First-principles data

PBEsol run on RhCo (P-6m2), +3% biaxial strain in the (0001) plane finished: total magnetic moment per atom = 1.24 μB/atom
rSCAN run on trigonal C2 Si1 Ti1 (#156) (remark: doubtful: it includes the strain energy of another functional's geometry) finished: E_form = -0.26 eV/atom
PBEsol run on InSbSe3, sheet finished: mean NN distance = 2.751 Å, vertical height h between the lowest and highest atoms = 6.525 Å, cell parameter a = 3.980 Å, average distance from the In site to its 6 nearest neighbors = 2.785 Å
PBE+D3 run on β-InSe (#194), biaxially strained by +1.6% in the (0001) plane finished: strain energy = 3.270 meV/atom, mean in-plane stress (negative in compression) = 0.994 GPa
SevenNet-0 (machine-learned potential) run on monoclinic Al2 Lu1 S6 Sc1 (#14) finished: lowest optical phonon frequency at Γ (imaginary shown as negative) = 27.38 cm^-1
PBE run on trigonal Al3 Ga2 In1 N6 (#156) finished: electron band mass = 0.22 m₀
PET-OMAD-S (machine-learned potential) run on tetragonal ordered BaZr0.5Ti0.5O3 (#99), biaxially strained by -3% in the (110) plane (remark: without LO-TO splitting) finished: highest optical phonon frequency at Γ = 792 cm^-1
r2SCAN run on CsCl-type NiAl, at a pressure of 4 GPa finished: density of electronic states g(E) within roughly 0.2 eV on either side of the Fermi level = 0.388 states/eV per atom, mean magnitude of the group velocity on the Fermi surface = 7.718 10⁵ m/s, m.p. = 2261 K [experimental value: NiAl (B2, Pm-3m) at ambient pressure: melting point = 1682 °C (DTA)]